Simulation summary

Crystal; Case; Functional; Remark; Shortest bond length Ga-N [Å]; Longest bond length Ga-N [Å]; Bond length Ga-C (to the adsorbate) [Å]
clean GaN(10-10) surface; "surface Ga atom (bonded to 3 N, and to C of the adsorbate; 0.2 Å above the adsorbate-free surface's top heavy atom) beside reacted Pt(MeCp)Me3 (split into C8H13Pt (on Ga and N) and CH3 (on Ga)), coverage 1.01 per nm²"; r2SCAN+rVV10; other products may be lower; 1.96; 2.03; 1.97